DFT results

trigonal ordered Sn₀.₂₅Ge₁.₇₅C in P3m1 by r²SCAN+rVV10 => formation energy 0.59 eV per atom
tetragonal Ca₂LaNbO₆ in I4/m by HSE06 => volume 14.4 Å³ per atom
rhombohedral InGa₄N₂As₃ in R3m by optPBE-vdW => lowest optical phonon at the zone centre (negative if imaginary) 33.65 cm⁻¹
hexagonal rubidium dibromoiodate in P6₃/mmc by BEEF-vdW (remark: doubtful: it relaxed to a cell whose proportions differ from the given one's by over 8%) => volume 56.1 Å³ per atom